Simulation summary

At the RPBE on rescaled r2SCAN geometries level, a free-standing 0.45 nm diameter [0001] nanowire of Al3Ir (space group P63/mmc) (wire stoichiometry Al6Ir2, 8 atoms in the 1D unit cell, temperature 300 K, axial current flow) (remark: not checked against measurements; partly reconstructed from the ideal cut; run without spin, though it may be magnetic) shows a ballistic conductance G_b with E_F shifted by -0.2 eV of 1.95 G₀, a ballistic conductance G_b with E_F shifted by -0.1 eV of 2.01 G₀, a ballistic conductance G_b with E_F shifted by +0.1 eV of 1.30 G₀ and a ballistic conductance G_b with E_F shifted by +0.2 eV of 2.40 G₀.